DFT results

With r2SCAN with HSE06 band edges, we obtain for a V$_{O}$ center in hexagonal Ba$_3$(BO$_3$)P [P6$_3$/mmc, No. 194] (remark: further charges may be stable) an unpaired-electron count n$_{unp}$ at a net charge of +2 of 0.00, an unpaired-electron count n$_{unp}$ at a net charge of +1 of 1 and an unpaired-electron count n$_{unp}$ at a net charge of 0 of 0.00. Calculations on V on As's site in CsCdAsSe3 [P21/c] with r2SCAN+rVV10 with HSE06 band edges yield an unpaired-electron count n$_{unp}$ at a net charge of +2 of 0.00, an unpaired-electron count n$_{unp}$ at a net charge of +1 of 1, an unpaired-electron count n$_{unp}$ at a net charge of 0 of 2 and an unpaired-electron count n$_{unp}$ at a net charge of -2 of 2. With r2SCAN with HSE06 band edges, we obtain for a V$_{Se}$ center in chalcopyrite silver gallium diselenide an unpaired-electron count n$_{unp}$ at a net charge of +2 of 0.00, an unpaired-electron count n$_{unp}$ at a net charge of 0 of 0.00 and an unpaired-electron count n$_{unp}$ at a net charge of -1 of 1. With r2SCAN+rVV10 with HSE06 band edges, we obtain for Ge on Mo's site in 2H-MoS2 [P63/mmc] an unpaired-electron count n$_{unp}$ at a net charge of -1 of 1 and an unpaired-electron count n$_{unp}$ at a net charge of -2 of 0.00. Calculations on an O$_{F}$ center in orthorhombic Mg$_2$(SeO$_3$)F$_2$ [Pnma, No. 62] with r2SCAN with HSE06 band edges yield an unpaired-electron count n$_{unp}$ at a net charge of +1 of 0.00, an unpaired-electron count n$_{unp}$ at a net charge of 0 of 1 and an unpaired-electron count n$_{unp}$ at a net charge of -1 of 0.00. With r2SCAN with HSE06 band edges, we obtain for a Ta$_{U}$ center in tetragonal Li$_4$UO$_5$ [I4/m, No. 87] an unpaired-electron count n$_{unp}$ at a net charge of +1 of 0.00, an unpaired-electron count n$_{unp}$ at a net charge of 0 of 1 and an unpaired-electron count n$_{unp}$ at a net charge of -1 of 0.00. Calculations on an Al$_{Ti}$ center in orthorhombic Ba$_4$Ti$_3$O$_{10}$ [Fmm2, No. 42] (Wyckoff site 8c, atomic coordinates 0, 0.14, 0.49) with r2SCAN with HSE06 band edges yield an unpaired-electron count n$_{unp}$ at a net charge of +1 of 0.00, an unpaired-electron count n$_{unp}$ at a net charge of 0 of 1 and an unpaired-electron count n$_{unp}$ at a net charge of -1 of 0.00. With r2SCAN+rVV10 with HSE06 band edges, we obtain for Sb on Ge's site in MgGeSb2 [I-42d] an unpaired-electron count n$_{unp}$ at a net charge of +1 of 0.00, an unpaired-electron count n$_{unp}$ at a net charge of 0 of 1 and an unpaired-electron count n$_{unp}$ at a net charge of -1 of 0.00. Calculations on a V$_{Se}$ center in monoclinic RuPSe [P2$_1$/c, No. 14] with r2SCAN with HSE06 band edges yield an unpaired-electron count n$_{unp}$ at a net charge of +2 of 0.00, an unpaired-electron count n$_{unp}$ at a net charge of +1 of 1 and an unpaired-electron count n$_{unp}$ at a net charge of 0 of 0.00. With r2SCAN with HSE06 band edges, we obtain for a Ge$_{P}$ center in trigonal AlSiP [P3m1, No. 156] (1c site (2/3, 1/3, 0.42)) an unpaired-electron count n$_{unp}$ at a net charge of 0 of 1 and an unpaired-electron count n$_{unp}$ at a net charge of -1 of 0.00. With r2SCAN+rVV10 with HSE06 band edges, we obtain for a N$_{Sb}$ center in wurtzite aluminium antimonide [P6$_3$mc, No. 186] an unpaired-electron count n$_{unp}$ at a net charge of 0 of 0.00, an unpaired-electron count n$_{unp}$ at a net charge of -1 of 1 and an unpaired-electron count n$_{unp}$ at a net charge of -2 of 0.00. Calculations on a Be$_{Al}$ center in berlinite (aluminum orthophosphate) with r2SCAN with HSE06 band edges (remark: further charges may be stable) yield an unpaired-electron count n$_{unp}$ at a net charge of 0 of 1 and an unpaired-electron count n$_{unp}$ at a net charge of -1 of 0.00.